First-principles data

compound & system & functional & remark & +1/0 trap level above the silicon valence band edge [eV] \\
\hline
an O vacancy near the interface of SiO2 on Si(110) & 0.2 Å into the amorphous SiO2 from interface 1, at a site bonded to 2 Si & r²SCAN & one site in one model; one charge is only metastable; the same calculation in HSE06 missed its lab check & -1.75 \\